Calculated properties

Crystal & System & Theory & Remark & F binding energy relative to interstitial F 4.8 Å into a-Al$_{2}$O$_{3}$, positive if bound, E$_{F}$ at the VBM of a-In$_{3}$GaZn$_{2}$O$_{8}$ [eV] & E$_{B}$, positive when bound, relative to interstitial F 4.8 Å deep in amorphous Al$_{2}$O$_{3}$, E$_{F}$ at the centre of the amorphous In$_{3}$GaZn$_{2}$O$_{8}$ gap [eV] & Binding energy versus interstitial F 4.8 Å into amorphous Al$_{2}$O$_{3}$, positive if bound, n-type limit with E$_{F}$ at the a-In$_{3}$GaZn$_{2}$O$_{8}$ CBM [eV] \\
\hline
O vacancy with added F near the amorphous Al$_{2}$O$_{3}$/amorphous In$_{3}$GaZn$_{2}$O$_{8}$ interface & 2.2 Å into the amorphous Al2O3 from interface 1 & DFT-HSE06 & one site in one model; a nearby site is lower; a lower state of another sort isn't counted; a lower structure may be missing; not checked against measurements & 2.22 & 2.22 & 2.22 \\